Simulation summary

Within r2SCAN meta-GGA, PbCu4As3O12 (P-1) is found to have a single-crystal elastic constant C44 of 36.1 GPa, a single-crystal elastic constant C55 of 38.9 GPa, a single-crystal elastic constant C66 of 33.0 GPa, a single-crystal elastic constant C14 of 1.1 GPa, a single-crystal elastic constant C15 of -12.0 GPa and a single-crystal elastic constant C16 of 11.0 GPa. V2Ru3Ga (P4/mmm) was studied in r2SCAN meta-GGA, where its single-crystal elastic constant C11 equals 386 GPa, its single-crystal elastic constant C12 equals 190 GPa, its single-crystal elastic constant C13 equals 170 GPa, its single-crystal elastic constant C33 equals 407 GPa, its single-crystal elastic constant C44 equals 119 GPa and its single-crystal elastic constant C66 equals 134 GPa. Within r2SCAN meta-GGA, Ag4S2F3 (C2/c) is found to have a single-crystal elastic constant C46 of -4.0 GPa. Within r2SCAN meta-GGA, Al3Mg9Ca (C2/m) is found to have a single-crystal elastic constant C44 of 33.2 GPa, a single-crystal elastic constant C55 of 25.1 GPa, a single-crystal elastic constant C66 of 25.7 GPa, a single-crystal elastic constant C15 of 0.7 GPa, a single-crystal elastic constant C25 of -2.9 GPa and a single-crystal elastic constant C35 of -0.2 GPa.